Simulation summary

HSE06 predicts that NiCo3Ge3Si in R3, #146 (-2.4% biaxial strain in the (10-10) plane, other dimensions held) has a computed band gap of 0.00 eV. TM gives Ta3TiC4 in Pm-3m, #221 a volume of 10.8 Å³ per atom. r²SCAN gives CeIr3B in Pm-3m, #221 a spin polarisation near the Fermi level of 75.33 % and a largest spin moment on one atom of 0.261 μB. GGA-PBEsol gives Na2Ba2UO2S4 in P-1, #2 (+3% biaxial strain in the (001) plane) an energy relative to the unstrained cell of 8.200 meV/atom and a mean in-plane stress, positive in tension of 1.832 GPa. MACE-MPA-0 (machine-learned potential) gives Sr2GeO2Se2 in C2/m, #12 a volume of 20.6 Å³ per atom. r²SCAN predicts that Hf3ScBi2 in P-4m2, #115 has a density of 11.63 g/cm³, a mean distance to the nearest neighbour of 3.000 Å, a lattice constant a of 4.319 Å, a lattice constant c of 7.643 Å and a mean distance from the Bi site to its 9 nearest neighbours of 3.079 Å. GW (G₀W₀@r2SCAN) gives OsCl4 in Cmmm (+2% biaxial strain in the (001) plane, other dimensions held) a computed band gap of 2.42 eV. r2SCAN+rVV10 gives Cr2Pd3Pt5 in Pm (no spin) a computed band gap of 0.00 eV. r²SCAN gives ordered PdTe0.5Se1.5 in Pc, #7 (+1.5% biaxial strain in the (010) plane) a computed band gap of 0.00 eV. TM gives CrCo7 in P-6m2, #187 (remark: doubtful) a magnetic moment of 0.91 μB per atom. TM predicts that Bi3O in P63/mcm, #193 has a volume of 23.1 Å³ per atom. r2SCAN+D3(BJ) predicts that AsH4Br in P4/nmm, #129 has a volume of 13.4 Å³ per atom. GGA-PBEsol gives Y2SnTe4 in Cm, #8 (at 1.5 GPa) an electron effective mass of 0.28 electron masses. r²SCAN gives Ca2WInO6 in Fm-3m (at 6 GPa) (remark: doubtful: the average over energy may be far from the value at the Fermi level itself, and can even change the other way) a density of states within about 0.2 eV of the Fermi level of 0.715 states/eV per atom. MS-B86bl predicts that C23H12F3NO6Se4 in P-1, #2 has a hole mass (harmonic mean over directions) of 3.331 m_e. r²SCAN predicts that ScSiNO2 in Imma, #74 has a volume of 8.9 Å³ per atom.